At the r²SCAN+rVV10 with HSE06 band edges level, a Tb substitutional on Cd in CdInPS (R3m) (in the growth that favours it most) shows a ΔEf(q = +1) with the Fermi energy at the VBM of 0.34 eV and a ΔEf(q = 0) with the Fermi energy at the VBM of 1.91 eV.

According to HSE, BaCa4Cu2N4 (110) (P4/ncc) (half a plane of Ba termination above CuN2, from the bulk band edges) has an electron affinity χ of 1.3 eV.

According to r²SCAN+rVV10, BiInTe (001) (Pnma) (Te termination above Bi, In and Te, from the bulk band edges) has an electron affinity χ of 4.3 eV.

At the r²SCAN level, BaMo6S8 (10-11) (R-3) (half a plane of Ba termination above S) shows a workfunction of 3.6 eV.